Simulation summary

compound	theory	remark	result
isolated Cu atom on Rh(111) precovered with 1/4 monolayer of O	transition-state theory on PBEsol	not checked against measurements; the search for paths was incomplete; the added element's arrangement is assumed; the prefactor is assumed, and may be tenfold off	single-path hopping rate in the most favorable direction at 25 °C 26000 s⁻¹; single-path hopping rate in the most favorable direction at 100 °C 1.6e+06 s⁻¹; single-path hopping rate in the most favorable direction at 250 °C 1.8e+08 s⁻¹; single-path hopping rate in the most favorable direction at 400 °C 2.7e+09 s⁻¹
single W adatom on the Ru(0001) surface whose outermost layer is one-quarter Pt	transition-state theory on PBEsol with r2SCAN+rVV10's prefactor	not checked against measurements; the added element's arrangement is assumed	single-path hopping rate in the most favorable direction at 25 °C 4.2e-10 s⁻¹; single-path hopping rate in the most favorable direction at 100 °C 9.6e-06 s⁻¹; single-path hopping rate in the most favorable direction at 250 °C 0.89 s⁻¹; single-path hopping rate in the most favorable direction at 400 °C 500 s⁻¹
a single Sn adatom on monolayer MoSe2	transition-state theory on rev-vdW-DF2 with r2SCAN+rVV10's prefactor	the same calculation in r2SCAN+rVV10 missed its lab check on barriers; only a scale, as the barrier is under 3 kT	single-path hopping rate in the most favorable direction at 400 °C 1.7e+10 s⁻¹
single Ti adatom on bare CoSi2(111), ending in a Si-Co-Si trilayer	transition-state theory on r2SCAN+rVV10	this method missed its lab check on barriers	single-path hopping rate in the most favorable direction at 25 °C 4.4e-17 s⁻¹; single-path hopping rate in the most favorable direction at 100 °C 3.3e-11 s⁻¹; single-path hopping rate in the most favorable direction at 250 °C 0.00016 s⁻¹; single-path hopping rate in the most favorable direction at 400 °C 0.83 s⁻¹
single Y adatom on a WSe₂ monolayer	transition-state theory on PBEsol	the same calculation in r2SCAN+rVV10 missed its lab check on barriers; a closer site of lower spin may have been missed; assumes that the spin changes freely along the path; the prefactor is assumed, and may be tenfold off	single-path hopping rate in the most favorable direction at 25 °C 410 s⁻¹; single-path hopping rate in the most favorable direction at 100 °C 58000 s⁻¹; single-path hopping rate in the most favorable direction at 250 °C 1.7e+07 s⁻¹; single-path hopping rate in the most favorable direction at 400 °C 4.4e+08 s⁻¹
H monomer on the bare WC(0001) surface with W termination	transition-state theory on RPBE with r2SCAN+rVV10's prefactor	the same calculation in r2SCAN+rVV10 missed its lab check on barriers	single-path hopping rate in the most favorable direction at 25 °C 3.5e+07 s⁻¹; single-path hopping rate in the most favorable direction at 100 °C 4.9e+08 s⁻¹; single-path hopping rate in the most favorable direction at 250 °C 1e+10 s⁻¹; single-path hopping rate in the most favorable direction at 400 °C 5.6e+10 s⁻¹
single Nb adatom on the Zr(0001) surface	transition-state theory on PBEsol	the same calculation in r2SCAN+rVV10 missed its lab check on barriers	single-path hopping rate in the most favorable direction at 25 °C 1.2e+09 s⁻¹; single-path hopping rate in the most favorable direction at 100 °C 4.7e+09 s⁻¹; single-path hopping rate in the most favorable direction at 250 °C 2.3e+10 s⁻¹; single-path hopping rate in the most favorable direction at 400 °C 5.5e+10 s⁻¹
one rhenium atom adsorbed on a 1T-phase ZrS₂ monolayer	transition-state theory on rev-vdW-DF2	the same calculation in r2SCAN+rVV10 missed its lab check on barriers; the prefactor is assumed, and may be tenfold off	single-path hopping rate in the most favorable direction at 25 °C 0.92 s⁻¹; single-path hopping rate in the most favorable direction at 100 °C 440 s⁻¹; single-path hopping rate in the most favorable direction at 250 °C 530000 s⁻¹; single-path hopping rate in the most favorable direction at 400 °C 2.9e+07 s⁻¹
single H adatom on the W(100) surface	transition-state theory on r2SCAN+rVV10	this method missed its lab check on barriers; the slab's magnetism may be an artefact	single-path hopping rate in the most favorable direction at 25 °C 4.2e+06 s⁻¹; single-path hopping rate in the most favorable direction at 100 °C 9.4e+07 s⁻¹; single-path hopping rate in the most favorable direction at 250 °C 3.5e+09 s⁻¹; single-path hopping rate in the most favorable direction at 400 °C 2.7e+10 s⁻¹
single O adatom on the V(110) surface	transition-state theory on RPBE with PBEsol's prefactor	the same calculation in r2SCAN+rVV10 missed its lab check on barriers; the slab's magnetism may be an artefact	single-path hopping rate in the most favorable direction at 25 °C 38000 s⁻¹; single-path hopping rate in the most favorable direction at 100 °C 1.8e+06 s⁻¹; single-path hopping rate in the most favorable direction at 250 °C 1.4e+08 s⁻¹; single-path hopping rate in the most favorable direction at 400 °C 1.6e+09 s⁻¹
one ruthenium atom adsorbed on a 1T-phase PtSe₂ monolayer	transition-state theory on rev-vdW-DF2	the same calculation in r2SCAN+rVV10 missed its lab check on barriers; the prefactor is assumed, and may be tenfold off	single-path hopping rate in the most favorable direction at 25 °C 0.0046 s⁻¹; single-path hopping rate in the most favorable direction at 100 °C 6.4 s⁻¹; single-path hopping rate in the most favorable direction at 250 °C 26000 s⁻¹; single-path hopping rate in the most favorable direction at 400 °C 2.8e+06 s⁻¹
single W adatom on the Cu(100) surface whose outermost layer is one-quarter Ag	transition-state theory on r2SCAN+rVV10	not checked against measurements; the search for paths was incomplete; the adatom is metastable, as it's lower once it enters or rearranges the surface; the added element's arrangement is assumed	single-path hopping rate in the most favorable direction at 25 °C 96 s⁻¹; single-path hopping rate in the most favorable direction at 100 °C 13000 s⁻¹; single-path hopping rate in the most favorable direction at 250 °C 3.3e+06 s⁻¹; single-path hopping rate in the most favorable direction at 400 °C 7.2e+07 s⁻¹